Calculations on the SnRu (110) surface [Pm-3m] (slab thickness = 18.1 Å) with r2SCAN yield a surface formation energy of 0.99 J m-2.